Computed values

With GGA-PBEsol, we obtain for Ir3Os5Ta24 (211) (#204) a surface formation energy of 3.26 J/m^2. With HSE, we obtain for LaReO7C (#29) a calculated band gap E_g of 4.84 eV. Calculations on Os3As2S4 (#14) with HSE yield a calculated band gap E_g of 1.29 eV. With HSE, we obtain for Al11Rb3O18 (#164) a calculated band gap E_g of 5.12 eV. Calculations on ThLaCN (001) (#129) with r²SCAN yield a surface formation energy of 0.53 J/m^2. Calculations on the (201) surface of Sc5ZrC4 (C2/m) with r²SCAN yield a surface formation energy of 1.57 J/m^2. With r²SCAN, we obtain for Au3PdMo7V (#105) a calculated band gap E_g of 0.00 eV. With r2SCAN+U, we obtain for Cs8Mo3O12(AsO4) (P1) a density of 4.31 g/cm3 and a formation energy ΔE_cp relative to the most competing phases of 26 meV per atom. With r²SCAN, we obtain for Ta3TiC4 (#221) a formation energy of -0.81 eV/atom. Calculations on NiN2O6 (#2) with r2SCAN+U+rVV10 yield a formation energy of -0.56 eV/atom. When NiN2O6 (phase not stated) is measured, the formation enthalpy is -99.2 kcal/mol, or -0.478 eV/atom (298 K). With optB86b-vdW, we obtain for DyICl2 (#12) a V/N of 34.0 A^3/atom. Calculations on fluorite-type SrF2 with TDDFT on the F centre (PBE0, in an embedded cluster) yield an average TD-DFT excitation energy of the F-center absorption band of 2.82 eV, a TD-DFT energy of the lowest component of the F-centre absorption band of 2.82 eV and a F-center band splitting (TDDFT) of 0.00 eV. With r2SCAN+rVV10, we obtain for Li2Mg(CO3)2·2H2O (P21/c) a formation energy of -1.74 eV/atom. Calculations on PbHg3 (#63) with r²SCAN yield a density of 11.46 g/cm3, a cohesive energy per atom of 1.04 eV/atom and a D(E_F) of 0.282 per eV per atom. Calculations on TiSc2CO2 (10-12) (#194) with r²SCAN yield a surface formation energy of 1.62 J/m^2. With r²SCAN, we obtain for PtNi2Ti (#123) a V/N of 12.7 A^3/atom. With r²SCAN, we obtain for Y2SiAs4F30 (#12) a formation energy ΔE_cp relative to the most competing phases of 1 meV per atom. With r2SCANh, we obtain for LiSbTe2 (#166) a calculated smallest direct gap of 1.38 eV, a calculated band gap including spin-orbit coupling of 1.01 eV, a density of 5.59 g/cm3 and a formation energy ΔE_cp relative to the most competing phases of 30 meV per atom. Calculations on AlGd (111) (#57) with r²SCAN yield a surface formation energy of 1.17 J/m^2. With optB86b-vdW, we obtain for VK2SbSe2S3 (#11) a density of 3.24 g/cm3 and a formation energy ΔE_cp relative to the most competing phases of 60 meV per atom. Calculations on Ba5Sn2O9 (C2) with r²SCAN yield a G-modulus of 47 GPa and a modulus of elasticity in tension of 123 GPa. With r²SCAN, we obtain for Al13Ti5Zr2 (#123) a V/N of 16.5 A^3/atom. With r2SCAN+rVV10, we obtain for Ca3GeSe3S (#4) a formation energy ΔE_cp relative to the most competing phases of 29 meV per atom. Calculations on Rh3Sr2 (#166) with r²SCAN yield a largest site-resolved magnetic moment of 0.69 μB, a magnetization of 0.00 T, a magnitude of the spin polarization at the Fermi level of 0.00 % and an energy gain of the FM state over the most stable alternative spin configuration of -8 meV per magnetic atom.